DFT results

Crystal & System & Theory & Remark & Shortest bond from adsorbate N to surface Hf [Å] & Shortest bond from adsorbate Zr to surface O [Å] & Largest change in Zr-N bond length on adsorption [Å] & Largest change in Zr-C bond length on adsorption [Å] & Largest change in C-N bond length on adsorption [Å] \\
\hline
ZrCp(NMe2)3 adsorbed on amorphous HfO2 with 6.7 OH per nm² & coverage 0.84 per nm², intact & r2SCAN+rVV10 & one small patch, and a learned potential made the glass; a bond of the surface opens & 2.34 & 2.14 & 0.304 & 0.139 & 0.020 \\